DFT results

Zr2PS2 (space group R-3m); vdW-DF-cx; average DOS within approximately ±0.4 eV of the Fermi level: 0.346 states/eV per atom
rock-salt cadmium selenide; r2SCAN; average DOS within approximately ±0.4 eV of the Fermi level: 0.283 states/eV per atom